First-principles data

| formula | symmetry | system | functional | remark | result |
|---|---|---|---|---|---|
| unsupported (011) nanosheet comprising 8 cationic layers of m-ZrO2 (P21/c) | - | surface loading of 3 HF for every 38 Å² of each face | r²SCAN+rVV10 | not checked against measurements; sensitive to the arrangement of H; the k-mesh can miss a band edge | ionisation energy (mean of both faces) 7.93 eV; electron affinity (mean of both faces) 3.49 eV; calculated band gap (counting any surface states) 4.4 eV |
| gas-phase reaction B(CF3)Cl2 → BCl2 + CF3 | - | - | a collision-limit estimate on ωB97M(2)//PBE0-D3(BJ) | not checked against measurements | log10 of an upper bound on the high-pressure rate constant in s⁻¹ (200 °C) -28.0; log10 of an upper bound on the high-pressure rate constant in s⁻¹ (300 °C) -19.9; log10 of an upper bound on the high-pressure rate constant in s⁻¹ (400 °C) -14.2 |
| Cd1 S1 | F-43m, no. 216 | 1/2[110](001) slip, d = 1.47 Å between the atomic planes on either side of the cut | LDA on r²SCAN geometries | not checked against measurements | unstable stacking fault energy (also relaxed sideways) 1210 mJ/m² |
| single Sn adatom on suspended graphene with a tetravacancy made by removing one C atom and its three neighbours, each of its 6 edge atoms terminated by one H | - | - | RPBE on r²SCAN+rVV10 geometries | the same calculation in r2SCAN+rVV10 missed its lab check | binding energy (at its deepest site, against the free atom, positive if bound) 0.95 eV; energy relative to the free atom (at the transition state for passing through) 0.40 eV; energy relative to an adatom on the pristine sheet (at its deepest site) -0.98 eV; energy relative to an adatom on the pristine sheet (at the transition state for passing through) 0.38 eV |